When an O vacancy near the interface of amorphous Al₂O₃ on the (001) surface of bixbyite In₂O₃ (4.8 Å into the bixbyite In2O3 from interface 2, at a site bonded to 4 In) is calculated with r²SCAN (remark: one site in one model; one charge is only metastable; not converged with the cell's size; the same calculation in HSE06 missed its lab check), the +1/0 transition level above the VBM of bixbyite In₂O₃ is 1.79 eV.